Simulation summary

Formula & Symmetry & Method & E$_{form}$ [eV atom⁻¹] & lab value \\
\hline
Li6USe6 & R-3m & r²SCAN+rVV10 & -1.26 & - \\
Co$_{8}$Sn & I4/mmm, no. 139 & r2SCAN & 0.10 & - \\
Y$_{2}$Zn$_{4}$GaAl$_{3}$ & P-4m2, no. 115 & r2SCAN & -0.43 & - \\
BaCaLa2Te4 & P2/m & r²SCAN+rVV10 & -1.87 & - \\
Fr2KSmF6 & Fm-3m & r2SCAN & -3.53 & - \\
LuNiH$_{4}$ & Cmcm, no. 63 & r2SCAN & -0.49 & - \\
Sc$_{5}$Mg$_{2}$Co$_{2}$ & Cmce, no. 64 & r2SCAN & -0.07 & - \\
CaCoGa$_{3}$ & C2/m, no. 12 & r2SCAN & -0.36 & - \\
Fr$_{3}$PuF$_{7}$ & Cm, no. 8 & r2SCAN & -3.38 & - \\
Li$_{2}$BaAsH & Cmcm, no. 63 & r2SCAN & -0.91 & - \\
CuMnTe$_{3}$ & P-1, no. 2 & r2SCAN & -0.18 & - \\
ZnMnO(AsO$_{4}$) & Pnma, no. 62 & r²SCAN+U & -1.70 & - \\
Am$_{2}$MoN$_{4}$ & Fddd, no. 70 & r2SCAN & -1.04 & - \\
Li$_{3}$TmSc$_{2}$Se$_{6}$ & C2/m, no. 12 & r2SCAN & -1.87 & - \\
In$_{2}$Sb & P-3m1, no. 164 & r²SCAN+rVV10 & -0.07 & - \\
CdSe (cadmium(II) selenide) & I4/m, no. 87 & r²SCAN+rVV10 & -0.59 & CdSe (hexagonal, P63mc): formation enthalpy -136 kJ/mol \\
Zr$_{3}$Pd$_{12}$In & P4/mmm, no. 123 & r2SCAN & -0.78 & - \\
Rb$_{2}$PdF$_{5}$ & P4/mmm, no. 123 & r2SCAN & -2.35 & - \\
La$_{6}$TaO$_{12}$ & R-3, no. 148 & r2SCAN & -3.53 & - \\
Mg$_{12}$In$_{6}$Al & R-3, no. 148 & r2SCAN & -0.02 & - \\
Lu$_{3}$As$_{2}$Se & P-3m1, no. 164 & r2SCAN & -1.79 & - \\
BaMg6Ge2 & P4/mmm & r2SCAN & -0.30 & - \\
AcFePoO$_{6}$ & P-31c, no. 163 & r²SCAN+U & -1.96 & - \\
WRhPdPt & P4mm & r2SCAN & -0.19 & - \\
Ca$_{2}$LaPt$_{2}$ & P2$_{1}$/m, no. 11 & r2SCAN & -0.93 & - \\
Ta$_{6}$CoRh$_{5}$ & Immm, no. 71 & r2SCAN & -0.41 & - \\
Zn$_{2}$Fe$_{3}$VO$_{8}$ & C2/m, no. 12 & r²SCAN+U & -1.86 & - \\
C13H9IN2O6 & P-1 & r²SCAN+rVV10 & -0.28 & - \\
Ca$_{3}$As$_{2}$F & C2/c, no. 15 & r2SCAN & -2.01 & - \\
Zr$_{4}$Mn$_{2}$In$_{5}$ & P2/m, no. 10 & r2SCAN & -0.30 & - \\
Mg$_{7}$Sn$_{2}$Bi$_{2}$ & Cmmm, no. 65 & r2SCAN & -0.23 & - \\
CsAu(IO$_{3}$)$_{4}$ & C2, no. 5 & r2SCAN & -0.45 & - \\